Compound	Space group	Theory	Remark	Energy of formation [eV per atom]
SrPtCuZn	R3m, no. 160	r2SCAN+D3(BJ)-ATM	-	-0.52
Ni6AlSi	P4/mmm, no. 123	MS-PBEl	-	-0.47
RuPdAl2	Fm-3m, no. 225	PBEsol	-	-0.81
Ni2AlSi2	P-3m1, no. 164	r2SCAN	-	-0.42
TiNiIn5	P4/mmm	r2SCAN	-	-0.11
CsRbK2Br4	P2/m	TPSS	doubtful: it includes the strain energy of another functional's geometry	-1.86
Rb2SnGeSbBi	Cm, no. 8	rev-vdW-DF2	doubtful: it includes the strain energy of another functional's geometry	-0.27
Ta2PdRh3Al2	I4mm, no. 107	PET-OMAD-S (machine-learned potential)	-	-0.76
Ga3AlSb2As2	Fmm2, no. 42	LDA	-	-0.24
BaCaAuAg	Amm2	vdW-DF2	doubtful: it includes the strain energy of another functional's geometry	-0.68
TiTaWAl	Pmmm	r2SCAN	-	-0.14
Rb2CdO2	Ibam, no. 72	LDA	-	-1.24
MgNiPtZn	F-43m, no. 216	MACE-MPA-0 (machine-learned potential)	-	-0.47
Ag2B	Immm, no. 71	r2SCAN-L	-	0.81
Ni2Cu3	C2/m, no. 12	MACE-MPA-0 (machine-learned potential)	-	0.02
SrCaCdS3	C2/c, no. 15	rev-vdW-DF2	doubtful: it includes the strain energy of another functional's geometry	-1.72